| Formula | Space group | Case | Method | Result |
|---|---|---|---|---|
| Ru5Au | P4/mmm | on the lattice of Pt5Au | revTPSS | density of states within about 0.2 eV of the Fermi level 1.259 states/eV per atom |
| cubic Be3HgSe4 | P-43m | - | HSE06 | elastic constant C44 44.09 GPa; Poisson's ratio (Hill average) 0.282; longitudinal speed of sound in a polycrystal 4.607 km/s; transverse speed of sound in a polycrystal 2.539 km/s; elastic Debye temperature 311.1 K |